1. (010)-oriented 180° domain boundary in polar orthorhombic ZrO$_2$, space group Pca2_1, with the tetragonal pattern reversed and the polar layers in register, which is locally Pbca, strained across the polar axis by 0% along a and -1.5% along b: r²SCAN (remark: not checked against measurements) domain wall energy -29.4 mJ/m², E$_b$ for moving the whole wall by one step via oxygen crossing the cation plane 166.9 mJ/m², ΔP$_{wall}$, oxygen crossing the cation plane 133.5 μC/cm²